Computed values

* CaBi (space group P6<sub>3</sub>/mmc): r2SCAN meta-GGA average volume per atom 34.7 Å³/atom